DFT results

* In$_4$GeSb$_2$Te [I$\bar{4}$2m]: r2SCAN meta-GGA theoretical density 5.51 g/cm^3, E$_{compound}$ − E$_{competing}$ phases -1 meV per atom, E$_{coh}$ 2.85 eV per atom
* orthorhombic CaMoO$_3$: r2SCAN meta-GGA theoretical density 5.16 g/cm^3, E$_{compound}$ − E$_{competing}$ phases 35 meV per atom, E$_{coh}$ 5.86 eV per atom, electronic density of states at the Fermi level N(E$_F$) 0.25 per eV per atom [lab value: density = 5.171 g/cm³ (perovskite type, X-ray cell volume)]
* CaZr$_{63}$ [Im$\bar{3}$m]: r2SCAN meta-GGA theoretical density 6.43 g/cm^3, E$_{compound}$ − E$_{competing}$ phases 110 meV per atom, E$_{coh}$ 5.52 eV per atom, electronic density of states at the Fermi level N(E$_F$) 1.43 per eV per atom
* LaSb$_3$Se$_6$ [P2$_1$/m]: r2SCAN+rVV10 theoretical density 5.61 g/cm^3, E$_{compound}$ − E$_{competing}$ phases 9 meV per atom, E$_{coh}$ 3.66 eV per atom
* Nb$_2$WMo [Immm]: r2SCAN meta-GGA theoretical density 11.58 g/cm^3, E$_{compound}$ − E$_{competing}$ phases 33 meV per atom, E$_{coh}$ 6.68 eV per atom, electronic density of states at the Fermi level N(E$_F$) 0.58 per eV per atom
* Mn$_{16}$MoSi$_{15}$O$_{48}$ [P1]: r2SCAN+U theoretical density 3.88 g/cm^3, E$_{compound}$ − E$_{competing}$ phases 22 meV per atom
* V$_2$IrB$_2$ [Pnnm]: r2SCAN meta-GGA theoretical density 10.37 g/cm^3, E$_{compound}$ − E$_{competing}$ phases 50 meV per atom, E$_{coh}$ 6.52 eV per atom, electronic density of states at the Fermi level N(E$_F$) 0.50 per eV per atom
* Tl2HfBr6 [R-3]: r2SCAN+rVV10 theoretical density 6.25 g/cm^3, E$_{compound}$ − E$_{competing}$ phases -61 meV per atom, E$_{coh}$ 3.61 eV per atom
* YSc2SbTe3 [P21/m]: r2SCAN+rVV10 theoretical density 5.40 g/cm^3, E$_{compound}$ − E$_{competing}$ phases 52 meV per atom, E$_{coh}$ 4.68 eV per atom, electronic density of states at the Fermi level N(E$_F$) 0.08 per eV per atom
* ArCo12Al38 [Cm], no spin: r2SCAN meta-GGA theoretical density 4.06 g/cm^3, E$_{coh}$ 4.05 eV per atom, electronic density of states at the Fermi level N(E$_F$) 0.294 per eV per atom
* Ta2GaH [P63/mmc], no spin: r2SCAN meta-GGA theoretical density 13.44 g/cm^3, E$_{coh}$ 5.40 eV per atom, electronic density of states at the Fermi level N(E$_F$) 0.34 per eV per atom
* Nb$_2$PdSe$_6$ [C2/m]: DFT (PBEsol) theoretical density 6.53 g/cm^3, E$_{compound}$ − E$_{competing}$ phases -2 meV per atom, electronic density of states at the Fermi level N(E$_F$) 0.21 per eV per atom
* MnGa$_7$Ta$_8$F$_{48}$ [P1]: PBE0 theoretical density 3.77 g/cm^3, E$_{compound}$ − E$_{competing}$ phases 26 meV per atom
* Th2Zr3Si4 [P41212]: r2SCAN meta-GGA theoretical density 7.42 g/cm^3, E$_{compound}$ − E$_{competing}$ phases -46 meV per atom, E$_{coh}$ 6.20 eV per atom, electronic density of states at the Fermi level N(E$_F$) 0.62 per eV per atom
* Co$_{32}$Ge$_8$Si$_{24}$H [Cm], spin-restricted: r2SCAN meta-GGA theoretical density 6.93 g/cm^3, E$_{coh}$ 4.84 eV per atom, electronic density of states at the Fermi level N(E$_F$) 0.526 per eV per atom
* CeHf$_7$O$_{16}$ [P1]: r2SCAN meta-GGA theoretical density 9.92 g/cm^3, E$_{compound}$ − E$_{competing}$ phases 44 meV per atom, E$_{coh}$ 7.66 eV per atom
* SrZrP2 [R-3m]: r2SCAN meta-GGA theoretical density 4.32 g/cm^3, E$_{compound}$ − E$_{competing}$ phases -28 meV per atom, E$_{coh}$ 5.00 eV per atom, electronic density of states at the Fermi level N(E$_F$) 0.10 per eV per atom
* Nb2Fe3Co [P63/mmc]: DFT (PBEsol) theoretical density 9.18 g/cm^3, E$_{compound}$ − E$_{competing}$ phases 5 meV per atom, electronic density of states at the Fermi level N(E$_F$) 1.40 per eV per atom
* TiNb$_2$C$_2$ [C2/c]: DFT (PBEsol) theoretical density 6.80 g/cm^3, E$_{compound}$ − E$_{competing}$ phases 37 meV per atom, electronic density of states at the Fermi level N(E$_F$) 0.68 per eV per atom
* YInTe3 [Ama2]: r2SCAN+rVV10 theoretical density 5.16 g/cm^3, E$_{compound}$ − E$_{competing}$ phases 41 meV per atom, E$_{coh}$ 3.91 eV per atom
* Ag$_2$NiAlF$_7$ [Imma]: r2SCAN+U theoretical density 5.26 g/cm^3, E$_{compound}$ − E$_{competing}$ phases 1 meV per atom
* YAl$_3$C$_3$ [P6$_3$/mmc]: r2SCAN+rVV10 theoretical density 3.92 g/cm^3, E$_{compound}$ − E$_{competing}$ phases -81 meV per atom, E$_{coh}$ 5.98 eV per atom
* Ga27Sb26N [P1]: HSE06 hybrid DFT theoretical density 5.57 g/cm^3, E$_{compound}$ − E$_{competing}$ phases 46 meV per atom
* tetragonal copper cadmium germanium selenide: r2SCAN meta-GGA theoretical density 5.65 g/cm^3, E$_{compound}$ − E$_{competing}$ phases 3 meV per atom, E$_{coh}$ 3.27 eV per atom [lab value: density = 5.45 g/cm³ (α, stannite type)]